MgTeO3 [Pnma] by DFT (PBEsol) => formation enthalpy -1.78 eV/atom
AgPdO3 [Cmmm], (1 1 0) surface, slab: large by DFT (r2SCAN) => energy of adsorption of OOH (r²SCAN meta-GGA) 3.86 eV
LaGdUO6 [P21/m] by hybrid DFT (HSE06) => calculated bandgap energy 3.19 eV
marcasite FeS2 [Pnnm] by DFT (r2SCAN) => magnetic moment 0.00 μ_B/atom
Tl2Hf2O5 [P-1] by hybrid DFT (HSE06) => calculated minimum direct band gap 2.62 eV, calculated E_gap with SO coupling 2.21 eV
brownmillerite-type Ca2Al2O5 by an estimate of Ce³⁺'s light (r2SCAN+U ΔSCF and a learned potential's force constants, scaled to measurement) => est. Ce(III) 5d-to-4f transition energy in emission 2.47 eV
NiAs2O6 [P-31m] by hybrid DFT (HSE06) => magnetic moment 0.00 μ_B/atom
Ba2NiPtO6 [P21/m], no spin by r2SCAN+U => density 7.19 g cm⁻³